When a 2D sheet of ordered Hf0.5Zr0.5SnN2Cl2 is calculated with HSE06 (remark: doubtful: it includes the strain energy of another functional's geometry), the mixing energy relative to isostructural ZrSnN2Cl2 and HfSnN2Cl2 sheets is 0.184 meV per atom.